Simulation summary

Calculations on interstitial nitrogen near the interface of SiO2 on Si3N4 (1.1 Å into the amorphous SiO2 from interface 2, bonded to 1 N + 1 Si at charge +1, bonded to 3 Si at charge -3, Fermi level at the VBM of amorphous Si3N4, against N2 molecules) with HSE06 (remark: one site in one model; includes a wider rearrangement of the stack; the defect moves or rebonds away from this site; not converged with the cell's size; not checked against measurements) yield a formation energy of the defect with charge q = -2 of 7.41 eV.
Calculations on oxygen vacancy near the a-La2O3/a-SiO2 interface (3.3 Å from interface 2 in a-SiO2, coordinated by 2 Si, EF at the a-La2O3 VBM, chemical potential referenced to O2 molecules) with HSE06 (remark: one site in one model; not checked against measurements) yield a formation energy of the defect with charge q = +1 of 4.39 eV and a formation energy of the defect with charge q = 0 of 5.02 eV.
Calculations on atomic O adsorbed on Ir(211) precovered with 12.8 F per nm² (1.09 nm² cell) with r2SCAN+rVV10//rev-vdW-DF2 (remark: the same calculation in rev-vdW-DF2 missed its lab check on clean surfaces; the layer rearranges into a higher form than its reference, and a lower one may exist) yield a ΔE_form (ref. H2O(g) and H2(g)) of 0.98 eV and a coverage-induced change in adsorption energy from the clean surface (positive if weaker) of 1.21 eV.
Calculations on interstitial O near the interface of orthorhombic HfO2(100) on amorphous SiO2 (0.1 Å into the orthorhombic HfO2 from interface 1, bonded to 4 Hf at charge +1, bonded to 3 Hf at charge -2, Fermi level at the VBM of orthorhombic HfO2, against O2 molecules) with HISS (remark: one site in one model; the defect moves or rebonds away from this site; not checked against measurements) yield a formation energy of the defect with charge q = +1 of -1.17 eV and a formation energy of the defect with charge q = 0 of 1.09 eV.
Calculations on a near-interfacial As vacancy in the HfO2/InAs(001) heterostructure (In-terminated substrate) (5.0 Å into the InAs from interface 1, the upper cation-terminated (001) face of InAs against HfO2, at a site bonded to 4 In, Fermi level at the VBM of InAs, against grey As) with HISS (remark: one site in one model; the defect moves or rebonds away from this site; not converged with the cell's size; not checked against measurements) yield a formation energy of the defect with charge q = -3 of 6.49 eV.
Calculations on an O vacancy near the interface of amorphous Al2O3 on single-layer WSe2 (5.8 Å inside amorphous Al2O3 from interface 1, site coordinated by 4 Al, Fermi level at the valence band maximum of single-layer WSe2, relative to O2 molecules) with r2SCAN+rVV10 (remark: one site in one model; not checked against measurements) yield a formation energy of the defect with charge q = +1 of 5.63 eV and a formation energy of the defect with charge q = 0 of 6.79 eV.
With optB88-vdW//rev-vdW-DF2, we obtain for cyclo[C(CHCH2)CHCHCHCH] adsorbed on Ni/Si-terminated NiSi(010) (axes b < a < c) (remark: the same calculation in rev-vdW-DF2 missed its lab check) a ΔE_form (ref. CH4(g) and H2(g)) of 5.65 eV.
Calculations on oxygen vacancy near the a-ZrO2/a-Al2O3 interface (a-ZrO2, 0.6 Å from interface 1, 3-Zr-bonded site, EF at a-ZrO2 VBM, chemical potential from the O2 molecule) with HSE06 (remark: one site in one model; not converged with the cell's size; a lower structure may be missing; not checked against measurements) yield a formation energy of the defect with charge q = +2 of -2.32 eV.
Calculations on CH3N(CH2)CH2 adsorbed on Al-terminated Ni2Al3(10-11) with optB88-vdW//rev-vdW-DF2 (remark: the same calculation in rev-vdW-DF2 missed its lab check) yield a formation energy taking CH4(g), NH3(g) and H2(g) as reference states of 1.24 eV.
With HSE06, we obtain for O at an interstitial site near the interface between (001)-oriented bixbyite In2O3 and an amorphous Al2O3 overlayer (0.0 Å into the amorphous Al2O3 from interface 2, bonded to 1 Al + 1 In + 1 O at charge +2, bonded to 4 In at charge -2, Fermi level at the VBM of bixbyite In2O3, against O2 molecules) (remark: one site in one model; not checked against measurements) a formation energy of the defect with charge q = +1 of 0.23 eV and a formation energy of the defect with charge q = 0 of 1.30 eV.
With HISS, we obtain for a C vacancy near the interface of SiO2 on 4H-SiC(1-100) (2.0 Å into the 4H-SiC from interface 1, at a site bonded to 4 Si, Fermi level at the VBM of 4H-SiC, against graphite) (remark: one site in one model; the defect moves or rebonds away from this site; not checked against measurements) a formation energy of the defect with charge q = +1 of 2.64 eV.
Calculations on Cl on O's site in amorphous In-Ga-Zn oxide (In:Ga:Zn = 2:1:1) (at an O site originally bonded to In at 2.02 Å, In at 2.06 Å, In at 2.12 Å, Fermi level at the conduction band minimum, against ½Cl2 and ½O2) with HSE06 (relaxed in HSE06) (remark: a learned potential made the glass; not checked against measurements; one site in one model) yield a formation energy at charge +1 of 1.76 eV.